First-principles data

trigonal ordered In0.5Ga0.5P in P3m1 by DFT (PBEsol) (remark: doubtful: it includes the strain energy of another functional's geometry) → formation energy from the elements -0.27 eV per atom
ordered As2S1.5Se1.5, sheet by DFT (PBE) → theoretical bandgap 0.71 eV
hexagonal Ag2In in P63/mmc, at 10 GPa by PBEsol+SOC → electronic density of states near the Fermi level (within about 0.2 eV) 0.194 states/eV per atom
CeZr in R-3m by DFT (PBEsol) → length of lattice vector a 3.207 angstrom, c lattice constant 16.11 angstrom, D_calc 8.032 g/cc, nearest-neighbor distance averaged over all atoms 3.207 angstrom, shortest center-to-vertex distance in the Ce coordination polyhedron 3.207 angstrom, distance from Ce to its farthest first-shell neighbor 3.261 angstrom
cubic MgCu2 in Fd-3m, -0.75% biaxial strain in the (111) plane by DFT (PBEsol) → theoretical bandgap 0.00 eV; vs lab value: unstrained MgCu2 (Fd-3m): band gap 0 eV (metallic, no gap)
monoclinic InGaScAlO6 in Cm, -1.5% uniaxial strain along [010] by PET-OMat-S (machine-learned potential) → cell volume per atom 11.7 Å^3/atom
monoclinic Sc4GaAl3N8 in Pm by mBJ → harmonic average of the effective mass of holes over crystal directions 0.449 m₀
WMoSe4 in P-6m2, +2.4% biaxial strain in the (0001) plane by PBE+D3(BJ) (remark: doubtful) → static dielectric constant ε_0 14.3
tetragonal Mg6CdFeO8 in P4/mmm, +1% biaxial strain in the (001) plane by DFT (PBE) → magnetic moment per atom 0.25 μ_B/atom
trigonal Se in P3221 by PBE+D3(BJ) → total-energy difference E − E_P3121 0.00 meV/atom
orthorhombic In4PAs2Sb in Pmm2 by HSE03 → theoretical bandgap 0.00 eV
orthorhombic ordered Sn0.5Si0.5O2 in F222, -2% biaxial strain in the (001) plane by HSE06@PBE → theoretical E_g (direct) 4.156 eV
trigonal AuGaTe2 in P-3m1 by PET-OMat-S (machine-learned potential) → formation energy from the elements -0.06 eV per atom
hexagonal W2MoN3 in P-6m2 by DFT (PBE) → ρλ along the c-axis 7.201 10⁻¹⁶ Ω m²
tetragonal HfGeO4 in P-4m2, on the lattice of HfZrO4 by GW (G₀W₀@PBE) → theoretical E_g (direct) 0.522 eV
monoclinic TiVGeSi3 in C2, -2.4% uniaxial strain along [100] by SevenNet-l3i5 (machine-learned potential) → cell volume per atom 13.7 Å^3/atom